Computed values

We ran DFT (PBEsol) on Y₂HfB₆ (#166) and found that its mean density of states in a window of roughly ±0.4 eV centred on EF is 0.265 states/eV per atom, its Voigt–Reuss–Hill shear modulus is 191.0 GPa, its modulus of elasticity (Hill average) is 434.4 GPa, its largest normal-mode wavenumber at the simulation cell's Brillouin-zone center is 749.8 cm⁻¹, its enthalpy of mixing ΔH_mix from the P6/mmm end members YB₂ and HfB₂ is 32.31 meV/atom and its ν (Hill average) is 0.137.